At the DFT-r2SCAN level, the C_i-O_i defect pair in Ru (P6₃/mmc) (96-site supercell) shows a C–O distance in the lowest-energy configuration found of 4.14 angstrom.

According to HISS + transition-state theory with a kT/h prefactor, an O vacancy close to the interface between Al₂O₃ and the cation-terminated (001) surface of In₀.₅Ga₀.₅As (0.0 Å into the amorphous Al2O3 from interface 2, the lower cation-terminated (001) face of In0.5Ga0.5As against Al2O3, total charge +1, reaction: H in the O vacancy → the vacancy + H on a nearby anion) (remark: one path at one site in one model; not checked against measurements) has a log10 of the forward rate constant (s⁻¹) from the ZPE-corrected barrier at 125 °C of -12.1 and a log10 of the forward rate constant (s⁻¹) from the ZPE-corrected barrier at 400 °C of -1.7.